compound  symmetry  functional  result
C14H11N3O4  P2_1  r2SCAN+rVV10 shifted to the HSE06 gap  onset of direct absorption at 1 per μm 3.36 eV; computed onset above band gap 0.33 eV; onset of direct absorption at 10 per μm 4.06 eV; direct absorption at 589 nm 0.00 per μm; efficiency of an ideal solar cell 0.5 μm thick by direct absorption 2.0 %
americium zirconium oxide Am2Zr7O16  R-3  DFT (r2SCAN)  magnetisation 0.51 T
hafnium titanium gold nitride HfTiAuN  Cmcm  DFT (r2SCAN)  volume 14.4 Å³ per atom
rubidium potassium cadmium oxide RbKCdO2  I4mm  r2SCAN shifted to the HSE06 gap  refractive index at 589 nm (across c) 1.74; refractive index at 589 nm (along c) 2.06
magnesium zinc chloride Mg2ZnCl6  P-31m  r2SCAN+rVV10  mean electron mass 0.54 electron masses
Sr2Ag4GaSn3 intermetallic  P-4m2  DFT (r2SCAN)  interband ε2 (3 eV) 9.1; interband ε2 (5 eV) 4.9
Hf6CoRh5 intermetallic  Cmmm  DFT (r2SCAN)  net moment 0.00 μB per atom
Y2Cu2In3 intermetallic  C2/m  DFT (r2SCAN)  states at the Fermi level per eV per atom of its element (Y 4d) 0.61; states at the Fermi level per eV per atom of its element (Cu 3d) 0.075; states at the Fermi level per eV per atom of its element (In 5s) 0.034; states at the Fermi level per eV per atom of its element (In 5p) 0.26
Ca2NH  Fd-3m  DFT (r2SCAN)  bulk over shear modulus 1.35; longitudinal sound speed 6.88 km/s; transverse sound speed 4.20 km/s; mean sound speed 4.64 km/s; Debye temperature 549 K; minimum lattice thermal conductivity 1.3 W/(m K)
CaSi  P212121  DFT (r2SCAN)  distance to the next valence band 0.00 eV
AgReO4  I41/a  DFT (r2SCAN)  elastic constant (C11) 67.3 GPa; elastic constant (C12) 31.8 GPa; elastic constant (C13) 42.9 GPa; elastic constant (C33) 68.3 GPa; elastic constant (C44) 12.2 GPa; elastic constant (C66) 12.8 GPa
europium platinum silicide EuPt2Si2  I4/mmm  DFT (r2SCAN)  unscreened plasma energy of free electrons 4.14 eV; least unscreened plasma energy over polarisations 2.98 eV; lowest plasmon 16.80 eV; plasmonic quality −ε1/ε2 at 633 nm 0.78; sunlight absorbed by an opaque piece 38 %; daylight through a 10 nm film 46 %
lithium promethium holmium selenide Li4PmHo3Se8  R-3m  DFT (r2SCAN)  electron density of states mass 0.94 m_e; effective density of conduction states at 300 K 2.3e+19 per cm³; distance to the next conduction band 0.00 eV; hole mass 0.77 m_e; hole density of states mass 2.1 m_e; effective density of valence states at 300 K 7.7e+19 per cm³
MnNi4Ga3 intermetallic  R-3m  DFT (r2SCAN)  shear modulus 52.8 GPa; Young's modulus 144 GPa; Poisson ratio 0.36; density 8.64 g/cm³; hydrostatic bulk modulus 170 GPa; universal anisotropy index 4.8
yttrium nickel rhodium silicide Y3Ni2Rh2Si4  Immm  DFT (r2SCAN)  absorption of a small sphere in water (400 to 700 nm) 21 μm²/μm³; absorption of a small sphere in water (700 to 1350 nm) 6.2 μm²/μm³
C6H12N6O9Pb  P-1  r2SCAN+rVV10  field gradient Vzz (Pb) -17.2 ×10²¹ V/m²; field gradient's asymmetry (Pb) 0.44